Simulation summary

Formula, Space group, Theory, Remark, ω_max(Γ) [1/cm]
Zr2PdCu3Al2, #156, MACE-MPA-0 (machine-learned potential), without LO-TO splitting, 297